DFT results

Crystal, Space group, Functional, Result
Cs2NaTlCl4, P2/m, r2SCAN+rVV10, per-atom electron population of the occupied Cs(5p) states 6.0; DOS-weighted average of E − E_VBM over occupied Cs 5p states -7.17 eV; per-atom electron population of the occupied Tl(6s) states 1.9; DOS-weighted average of E − E_VBM over occupied Tl 6s states -3.01 eV; per-atom electron population of the occupied Tl(6p) states 0.8; per-atom electron population of the occupied Cl(3p) states 5.7
C7H2NBr2Cl, P2_1/m, r2SCAN+rVV10, per-atom electron population of the occupied Br(4p) states 4.9; DOS-weighted average of E − E_VBM over occupied Br 4p states -2.12 eV; per-atom electron population of the occupied Cl(3p) states 5.0; DOS-weighted average of E − E_VBM over occupied Cl 3p states -3.15 eV
LaMn4Am3O12, Pm, r2SCAN+U, per-atom electron population of the occupied La(5d) states 1.2; occupied La 5d band center relative to the Fermi level -4.48 eV; per-atom electron population of the occupied La(4f) states 0.2; occupied La 4f band center relative to the Fermi level -3.42 eV; per-atom electron population of the occupied Mn(3d) states 4.9; occupied Mn 3d band center relative to the Fermi level -4.44 eV
PbTiSiO5, C2/c, r2SCAN, per-atom electron population of the occupied Si(3p) states 0.9; DOS-weighted average of E − E_VBM over occupied Si 3p states -5.03 eV; per-atom electron population of the occupied O(2p) states 5.0; DOS-weighted average of E − E_VBM over occupied O 2p states -3.32 eV
gadolinium osmium boride (GdOsB2), Pnma, r2SCAN, per-atom electron population of the occupied Gd(5d) states 2.2; occupied Gd 5d band center relative to the Fermi level -3.10 eV; per-atom electron population of the occupied Gd(4f) states 7.1; occupied Gd 4f band center relative to the Fermi level -4.28 eV; per-atom electron population of the occupied Os(5d) states 6.8; occupied Os 5d band center relative to the Fermi level -3.07 eV
lanthanum palladium antimonide (La2Pd9Sb3), Cmcm, r2SCAN, per-atom electron population of the occupied La(5d) states 2.0; occupied La 5d band center relative to the Fermi level -2.88 eV; per-atom electron population of the occupied La(4f) states 0.2; occupied La 4f band center relative to the Fermi level -2.33 eV; per-atom electron population of the occupied Pd(4d) states 9.4; occupied Pd 4d band center relative to the Fermi level -3.01 eV
TcO2F, Imma, r2SCAN, per-atom electron population of the occupied Tc(4d) states 4.6; occupied Tc 4d band center relative to the Fermi level -4.99 eV; per-atom electron population of the occupied O(2p) states 4.7; occupied O 2p band center relative to the Fermi level -5.14 eV; per-atom electron population of the occupied F(2p) states 5.6; occupied F 2p band center relative to the Fermi level -5.61 eV
natrochalcite-type NaCo2Mo2O10H3, -, r2SCAN+U, per-atom electron population of the occupied Co(3d) states 7.2; DOS-weighted average of E − E_VBM over occupied Co 3d states -2.29 eV; per-atom electron population of the occupied Mo(4d) states 3.4; DOS-weighted average of E − E_VBM over occupied Mo 4d states -4.57 eV; per-atom electron population of the occupied O(2p) states 4.9; DOS-weighted average of E − E_VBM over occupied O 2p states -3.19 eV
sodium chromium tin selenide (Na2Cr2SnSe6), C2/m, r2SCAN, per-atom electron population of the occupied Cr(3d) states 4.7; DOS-weighted average of E − E_VBM over occupied Cr 3d states -1.83 eV; per-atom electron population of the occupied Sn(5s) states 1.3; DOS-weighted average of E − E_VBM over occupied Sn 5s states -7.60 eV; per-atom electron population of the occupied Sn(5p) states 2.0; per-atom electron population of the occupied Se(4p) states 4.7
francium tantalum nitride (FrTaN2), I-42d, r2SCAN, per-atom electron population of the occupied Ta(5d) states 2.9; DOS-weighted average of E − E_VBM over occupied Ta 5d states -3.11 eV; per-atom electron population of the occupied N(2p) states 4.2; DOS-weighted average of E − E_VBM over occupied N 2p states -2.26 eV
Sc5Ga2Si, I4/mcm, r2SCAN, per-atom electron population of the occupied Sc(3d) states 1.8; occupied Sc 3d band center relative to the Fermi level -1.50 eV; per-atom electron population of the occupied Ga(4s) states 1.2; occupied Ga 4s band center relative to the Fermi level -6.57 eV; per-atom electron population of the occupied Ga(4p) states 2.7; occupied Ga 4p band center relative to the Fermi level -2.08 eV
BiGaSe, P3m1, r2SCAN+rVV10, per-atom electron population of the occupied Bi(6s) states 1.9; occupied Bi 6s band center relative to the Fermi level -10.71 eV; per-atom electron population of the occupied Bi(6p) states 3.0; occupied Bi 6p band center relative to the Fermi level -2.31 eV; per-atom electron population of the occupied Ga(4s) states 1.1; occupied Ga 4s band center relative to the Fermi level -7.02 eV